Calculated properties

Calculations on RuSiP3O11 [R-3c] with DFT (r2SCAN) yield an electron mass (in the ab plane) of 46 m_e. With DFT (r2SCAN), we obtain for MnNiCu2 [I4/mmm] a volume of 12 Å³/atom. Calculations on trigonal W₂TeSe₂S [P3m1, #156] with hybrid DFT (HSE06) yield a calculated band gap of 0.2 eV. Calculations on CaB5O7F3 [Cmc21] with DFT (r2SCAN) yield a volume of 10 Å³/atom. Calculations on CsVHP3O10 [C2/c] with r2SCAN+U yield a mean Bader charge (Cs) of 0.92 e, a mean Bader charge (V) of 2.08 e, a mean Bader charge (H) of 0.68 e, a mean Bader charge (P) of 3.89 e and a mean Bader charge (O) of -1.53 e. With DFT (r2SCAN), we obtain for Ag7O8(NO3) [Fmm2] a resistivity times mean free path along worst axis of 30.6 ×10⁻¹⁶ Ω m². Calculations on orthorhombic MgIrPdGa [Pmmm, #47] with DFT (r2SCAN) yield a reflectance (450 nm) of 49 %, a reflectance (550 nm) of 52 %, a reflectance (633 nm) of 57 % and a reflectance (650 nm) of 58 %. With DFT (r2SCAN), we obtain for orthorhombic Sc₂HfAl₃ [Imma, #74] a sizes of spin moments (with spin-orbit coupling, Sc) of 0.24 μB and a net spin moment (with spin-orbit coupling) of 0.75 μB per formula unit. Calculations on orthorhombic vanadium(IV) selenide (VSe₂) [Cmce, #64] with r2SCAN+rVV10 yield an electron mass within layers of 0.86 m_e, an electron density of states mass of 4.5 m_e, an effective density of conduction states at 300 K of 2.4e+20 per cm³, a distance to the next conduction band of its spin of 0.00 eV, a hole mass of 1.7 m_e and a hole mass within layers of 1.9 m_e. With r2SCAN+U+rVV10, we obtain for rhombohedral FeC₄O₄·2H₂O [R-3, #148] an electron density of states mass of 9.6 m_e, an effective density of conduction states at 300 K of 7.5e+20 per cm³, a distance to the next conduction band of its spin of 0.00 eV, a distance to the conduction bottom of the other spin of 0.00 eV, a hole mass of 2.3 m_e and a hole density of states mass of 1.4 m_e. With DFT (r2SCAN), we obtain for cubic PdSnS [P2₁3, #198] an electron density of states mass of 3.4 m_e, an effective density of conduction states at 300 K of 1.6e+20 per cm³, a distance to the next conduction band of 0.09 eV, a hole mass of 0.45 m_e, a hole density of states mass of 2.4 m_e and an effective density of valence states at 300 K of 9.1e+19 per cm³. Calculations on orthorhombic La₄PSe₃ [Cmmm, #65] with r2SCAN+rVV10 yield a nearest neighbours (La–P) of 2.94 Å and a nearest neighbours (La–Se) of 3.04 Å. Calculations on tetragonal Li₂PuF₈ [I4/mmm, #139] with r2SCAN+U yield an energy above hull of 116 meV/atom and a density of 5.11 g/cm³. With DFT (r2SCAN), we obtain for tetragonal TiFeZn [I4mm, #107] a log moment slope with log volume of 1.61 and a hydrostatic bulk modulus of 116 GPa. Calculations on La4YBi5 [I4/m] with r2SCAN+rVV10 yield an electrons per atom (filled shells, Bi 6p) of 3.8 and a band centre from the Fermi level (filled shells, Bi 6p) of -1.80 eV. Calculations on orthorhombic Cr₂PdPt₅ [Pbam, #55] with DFT (r2SCAN) yield a states at the Fermi level of 1.24 per eV per atom. Calculations on tetragonal HfTi₂Ru [P4/mmm, #123] with DFT (r2SCAN) yield a unscreened plasma energy of free electrons of 4.40 eV, a least unscreened plasma energy over polarisations of 3.67 eV, a lowest plasmon of 9.70 eV, a sunlight absorbed by an opaque piece of 41 %, a daylight through a 10 nm film of 18 % and a width of hyperbolic range of 0.00 eV. Calculations on tetragonal CaCu₂P₂ [I4/mmm, #139] with DFT (r2SCAN) yield a permittivity at 633 nm (ε1) of 7.6 and a permittivity at 633 nm (ε2) of 15. Calculations on BaAg5 [P6/mmm] with DFT (r2SCAN) yield an energy of formation of -0.2 eV/atom. With DFT (r2SCAN), we obtain for monoclinic RbK₅F₆ [C2/m, #12] an energy above hull of 4 meV/atom, a cohesive energy of 3.77 eV/atom and a density of 2.82 g/cm³. With DFT (r2SCAN), we obtain for the 119Sn Mössbauer parameters of orthorhombic Ce₃Pt₃In₂Sn [Amm2, #38] an isomer shift against CaSnO3 or SnO2 (Sn) of 1.78 mm/s, a quadrupole splitting (Sn) of -0.76 mm/s, a field gradient Vzz (Sn) of 8.87 ×10²¹ V/m² and a field gradient's asymmetry (Sn) of 0.47. Calculations on cubic La₃AcH₈ [Pm-3m, #221] with DFT (r2SCAN) yield a colour CIELAB (L*) of 65, a colour CIELAB (a*) of -2, a colour CIELAB (b*) of 32 and a colour CIELAB (C*) of 32. Calculations on HfTi5Mn4 [P4/mmm] with DFT (r2SCAN) yield a nearest neighbours (Ti–Mn) of 2.57 Å and a nearest neighbours (Hf–Ti) of 3.02 Å. Calculations on trigonal Ca₆N₃H₂Br [P-3m1, #164] with r2SCAN + spin-orbit coupling yield a valence spin splitting of 0.00 meV, a valence spin splitting coefficient α of 0.00 eV Å, a conduction spin splitting of 0.00 meV and a conduction spin splitting coefficient α of 0.00 eV Å. With DFT (r2SCAN), we obtain for orthorhombic YbAlB₄ [Pbam, #55] a states at the Fermi level of 0.31 per eV per atom. Calculations on tetragonal Fe₅Ni [P4/mmm, #123] with DFT (r2SCAN) yield a mean Bader basin volume (Fe) of 11.8 Å³ and a mean Bader basin volume (Ni) of 11.5 Å³. With DFT (r2SCAN), we obtain for tetragonal Li₂EuGeSe₄ [I-42m, #121] a mean Bader basin volume (Li) of 4.0 Å³, a mean Bader basin volume (Eu) of 21.8 Å³, a mean Bader basin volume (Ge) of 14.7 Å³ and a mean Bader basin volume (Se) of 36.3 Å³. Calculations on ZrMo2O8 [P-31c] with r2SCAN+rVV10 yield a mean electron mass of 1.00 m_e. Calculations on tetragonal Mn₃CoAl₄ [P4/mmm, #123] with DFT (r2SCAN) yield a log moment slope with log volume of 1.49 and a hydrostatic bulk modulus of 99.2 GPa. With r2SCAN + spin-orbit coupling, we obtain for monoclinic Na₂Cd₂PoO₆ [C2/m, #12] a valence spin splitting of 0.00 meV, a valence spin splitting coefficient α of 0.00 eV Å, a conduction spin splitting of 0.00 meV and a conduction spin splitting coefficient α of 0.00 eV Å. Calculations on orthorhombic BaAgGa₂Ge [Imm2, #44] with DFT (r2SCAN) yield a field gradient Vzz (Ge) of -5.53 ×10²¹ V/m², a field gradient's asymmetry (Ge) of 0.33, a quadrupole coupling size (Ge) of 26.2 MHz and a highest NQR line (Ge) of 4.33 MHz. Calculations on trigonal BiMgIO₆ [P312, #149] with hybrid DFT (HSE06) yield a calculated band gap of 3.0 eV.